First-principles data

Calculations on an unsupported nanowire of diameter 0.94 nm with its axis along [21̄1̄0], made of hexagonal ruthenium (Ru) [P6₃/mmc] (14 atoms/cell) with PBEsol + non-self-consistent spin-orbit coupling on rescaled r²SCAN geometries (remark: functionals differ widely on its moments; its moments gain little, and may vanish with more k-points) yield a DOS at E_F of 1.62 states/(eV atom).
With r²SCAN on rescaled PBEsol geometries, we obtain for an unsupported 0.69-nm-thick nanosheet with (110) faces, made of cubic platinum (Pt) [Fm3̄m] (5-layer slab) a DOS at E_F of 2.15 states/(eV atom).
Calculations on a free-standing 1.7 nm thick (001) film of TiSi2 [Fddd] (with a the shortest axis and c the longest, 8 atomic layers, with 5.1 O atoms/nm² adsorbed in an ordered layer on the top face) with DFT-r2SCAN yield a DOS at E_F per conductor atom of 0.393 states/(eV atom).
With PBEsol on rescaled r²SCAN geometries, we obtain for a free-standing 0.81 nm diameter [110] nanowire of ZrN [Fm-3m] (14 atoms per repeat, as Zr7N7) (remark: another spin state competes) a DOS at E_F of 0.560 states/(eV atom).
Calculations on an unsupported 3.02-nm-thick nanosheet with (111) faces, made of cubic tungsten (W) [Im3̄m] (33-layer slab) with PBEsol on rescaled r²SCAN geometries yield a DOS at E_F of 0.443 states/(eV atom).
With DFT-r2SCAN, we obtain for an unsupported 1.81-nm-thick nanosheet with (110) faces, made of tetragonal molybdenum disilicide (MoSi₂) [I4/mmm] (slab of 8 atomic layers, ordered O adlayer (5.6 atoms/nm²) on the top surface) a DOS at E_F per conductor atom of 0.228 states/(eV atom).
With PBEsol on rescaled r²SCAN geometries, we obtain for an unsupported 1.46-nm-thick nanosheet with (100) faces, made of cubic PtAl [P2₁3] (thickness 12 atomic layers, two mixed Al/Pt surfaces, each cut 0.92 Å above the underlying Al/Pt layer) a DOS at E_F of 0.189 states/(eV atom).
Calculations on random substitution of tantalum by aluminum in hexagonal tantalum nitride (TaN) [P6̄m2] (5.9 defects per 100 lattice sites, i.e. 12% of the Ta sublattice) with r²SCAN on PBEsol geometries yield a DOS at E_F of 0.24 states/(eV atom).
With DFT-r2SCAN, we obtain for an unsupported 0.76-nm-thick nanosheet with (100) faces, made of cubic rhodium (Rh) [Fm3̄m] (slab of 4 atomic layers, ordered N adlayer (6.9 atoms/nm²) on the top surface) a DOS at E_F per conductor atom of 1.39 states/(eV atom).
With RPBE on rescaled r²SCAN geometries, we obtain for an unsupported 2.38-nm-thick nanosheet with (0001) faces, made of hexagonal osmium (Os) [P6₃/mmc] (11-layer slab) a DOS at E_F of 0.733 states/(eV atom).
With DFT-PBEsol, we obtain for randomly distributed N interstitials in cubic ruthenium aluminide (RuAl) [Pm3̄m] (6.1 defects per 100 lattice sites) a DOS at E_F of 0.75 states/(eV atom).
With r²SCAN on PBEsol geometries, we obtain for randomly distributed H interstitials in cubic molybdenum (Mo) [Im3̄m] (3.0 defects per 100 lattice sites) a DOS at E_F of 0.51 states/(eV atom).
Calculations on an unsupported 0.55-nm-thick nanosheet with (100) faces, made of orthorhombic iridium monosilicide (IrSi) [Pnma] (6 atomic planes, both surfaces ending in Si 1.00 Å above the adjacent Ir plane as cut) with PBEsol + non-self-consistent spin-orbit coupling on rescaled r²SCAN geometries yield a DOS at E_F of 0.611 states/(eV atom).
Calculations on an unsupported nanowire of diameter 0.96 nm with its axis along [111], made of cubic rhodium aluminide (RhAl) [Pm3̄m] (Al₁₄Rh₁₄ per period, 28 atoms in total) with PBEsol + non-self-consistent spin-orbit coupling on rescaled r²SCAN geometries yield a DOS at E_F of 0.826 states/(eV atom).
Calculations on an unsupported nanowire of diameter 1.15 nm with its axis along [110], made of cubic copper (Cu) [Fm3̄m] (23 atoms/cell) with DFT-r2SCAN yield a DOS at E_F of 0.274 states/(eV atom).
Calculations on random substitution of tantalum by titanium in cubic tantalum carbide (TaC) [Fm3̄m] (2.9 defects per 100 lattice sites, i.e. 6% of the Ta sublattice) with r²SCAN on PBEsol geometries yield a DOS at E_F of 0.29 states/(eV atom).
Calculations on random vacancies on the Nb sublattice of hexagonal niobium disilicide (NbSi₂) [P6₂22] (12.2 defects per 100 lattice sites, i.e. 37% of the Nb sublattice) with LDA on PBEsol geometries yield a DOS at E_F of 0.37 states/(eV atom).
Calculations on an unsupported 1.82-nm-thick nanosheet with (110) faces, made of cubic nickel monoaluminide (NiAl) [Pm3̄m] (slab of 9 atomic layers, ordered H adlayer (8.6 atoms/nm²) on the top surface) with RPBE on rescaled r²SCAN geometries yield a DOS at E_F per conductor atom of 0.445 states/(eV atom).
With DFT-r2SCAN, we obtain for an unsupported nanowire of diameter 0.64 nm with its axis along [100], made of orthorhombic platinum silicide (PtSi) [Pnma] (Pt₆Si₆ per period, 12 atoms in total) (remark: partly reconstructed from the ideal cut) a smeared DOS at E_F (Fermi level inside the gap) of 0.0039 states/(eV atom).
With LDA on PBEsol geometries, we obtain for amorphous Al2Lu (melt-quenched) (remark: a learned potential made the glass) a DOS at E_F of 0.55 states/(eV atom) and an energy above the Fd-3m crystal of 0.229 eV/atom.
With PBEsol on rescaled r²SCAN geometries, we obtain for a free-standing 1.09 nm thick (110) film of Ir [Fm-3m] (8 atomic layers, with 9.5 Cl atoms/nm² adsorbed in an ordered layer on the top face) (remark: functionals differ widely on its moments) a DOS at E_F per conductor atom of 1.30 states/(eV atom).
With DFT-r2SCAN, we obtain for a free-standing 1.76 nm thick (001) film of TaAs [I41md] (12 atomic layers, unlike faces with the top one Ta-terminated) (remark: magnetic here, unlike the bulk, perhaps spuriously) a DOS at E_F of 0.311 states/(eV atom).
Calculations on amorphous Sc80Al20 (melt-quenched) with r²SCAN on PBEsol geometries (remark: a learned potential made the glass) yield a DOS at E_F of 1.2 states/(eV atom).
Calculations on an unsupported 1-nm-thick nanosheet with (110) faces, made of cubic cobalt aluminide (CoAl) [Pm3̄m] (5-layer slab) with r²SCAN on rescaled PBEsol geometries yield a DOS at E_F of 0.620 states/(eV atom).